Simulation summary

Task: estimate the optPBE-vdW result for rhombohedral Fe2Co3(0001) surface (R-3m, no. 166) (10.1 Å thick film) (remark: not the ground state; doubtful: it includes the strain energy of another functional's geometry).
Answer: surface energy 2.37 J m-2

Q: What does HISS give for a neutral C_i center in monoclinic LaAg8Zn4 (C2/m, no. 12) (supercell size: 26 atoms)?
A: The D(E) averaged from about 0.4 eV below to about 0.4 eV above E_F is 0.286 states/eV per atom.